Calculated properties

| formula | space group | case | theory | remark | result |
|---|---|---|---|---|---|
| pristine (010) facet of Pnma NiSi (smallest lattice constant b) | - | surface Ni atom (bonded to 4 Si, and to N of the adsorbate; 0.3 Å above the adsorbate-free surface's top heavy atom) beside reacted Ta(NMe2)5 (split into C8H24N4Ta (on Ni and Si) and C2H6N (on Ni and Si)), surface coverage 0.44 nm⁻² | PBEsol ΔSCF on r2SCAN+rVV10 geometries | its lab check passed, but had no case like this; the thin slab distorts; the surface is metastable, as it has a lower form; other products may be lower | core-level Ni 2p3/2 binding-energy shift (relative to the substrate's own line) -0.87 eV |
| wurtzite GaN | P6₃mc, no. 186 | pair made of an In-on-Ga substitution and a Fe-on-Ga substitution, M_tot = 4 μ_B at q = +1, M_tot = 5 μ_B at q = 0 | DD-r2SCAN | - | mass-weighted displacement ΔQ between the charge states (+1/0) 0.95 amu^½ Å; largest displacement of an atom between the charge states (+1/0) 0.07 Å |
| a shorted capacitor of tetragonal (P4mm) PbZr0.5Ti0.5O3 (001) between Al(001) electrodes | - | 16 cation planes thick, ending in (Zr,Ti)O2 below and PbO above, ordered alloy, fcc Al strained to fit the film, abrupt single-domain model, polarized toward the top interface, planes counted from the interface that the polarization points away from | r2SCAN+rVV10 | not checked against measurements; an electrode reconstructed | density of states at the Fermi level in cation plane 7 0.00016 per eV per cation; density of states at the Fermi level in cation plane 8 2.7e-06 per eV per cation; density of states at the Fermi level in cation plane 9 2.2e-06 per eV per cation; density of states at the Fermi level in cation plane 10 6.2e-06 per eV per cation; density of states at the Fermi level in cation plane 11 2.6e-05 per eV per cation; density of states at the Fermi level in cation plane 12 8e-05 per eV per cation |
| Ru | Fm-3m, no. 225 | under uniaxial compression along [100], all other stress components relaxed | DFT (r2SCAN) | run without spin, though a magnetic state lies lower at the highest stress; past the first instability in r2SCAN | transverse strain (along [010], at 10% compressive strain) 3.9 %; transverse strain (along [010], at 12% compressive strain) 4.9 %; transverse strain (along [010], at 14% compressive strain) 6.2 %; transverse strain (along [010], at 14.5% compressive strain) 6.6 %; transverse strain (along [010], at 15% compressive strain) 7.0 %; transverse strain (along [010], at 15.5% compressive strain) 7.4 % |
| F-covered Ge(110) with one adatom bound to each topmost Ge | - | etch step (*Ge)GeF3 + H2O(g) → *GeH + GeF3(OH)(g) (H2O breaking the last Ge-Ge back bond; once the site has reacted with 2 F2), periodic slab with a lateral area of 1.36 nm² | r2SCAN+rVV10 | this method missed its lab check on barriers; a higher saddle may lie on the way; the saddle covers only a later part of the step | activation barrier (from the adsorbed state) 0.97 eV; transition-state energy (relative to the separated reactants) 0.16 eV; overall barrier (largest rise from any state to a later one, desorption included) 0.97 eV |
| t-phase ZrO₂ (space group P42/nmc) with 3.12 cation% Al and 3.12 cation% V | - | stress-free, Zr₃₀AlVO₆₄ SQS supercell, one configuration | hybrid DFT (HSE06) | not checked against measurements | calculated band gap (counting any defect levels) 4.02 eV |
| α-cristobalite SiO2(101) with 4.9 single silanols per nm² | - | N atom (in C10H26MoN3O; bonded to C and Mo) of the adsorbed product of the step O-Mo(NtBu)2(NMe2)* + H2O → O-Mo(NtBu)(NHtBu)(NMe2)(OH)* (earlier: Mo(NtBu)2(NMe2)2 binds at O-H and loses NMe2 as HNMe2), coverage 0.61 per nm² | r2SCAN ΔSCF on r2SCAN+rVV10 geometries | its lab check passed, but had no case like this; the product may have lower forms | core-level N 1s binding energy (from the vacuum level of the adsorbate-free surface, calibrated to one measured line) 403.75 eV |
| β-Ga₂O₃ | - | pair made of a Li-on-Ga substitution and an Al-on-Ga substitution, charge -1, spin 1/2, on the Ga site with 4 O at a mean 1.84 Å and the Ga site with 6 O at a mean 2.00 Å, about C1 symmetry, nucleus: Ga with 4 O at 1.83 to 1.86 Å, 4.27 Å from the atom with the most spin | r2SCAN on HSE06 geometries | the isotropic part lacks core polarization; in a test radical the isotropic part was over 25% off the all-electron value | isotropic ⁶⁹Ga hyperfine coupling a -4.66 MHz; axial ⁶⁹Ga hyperfine coupling b (A∥ = a + 2b) 0.23 MHz |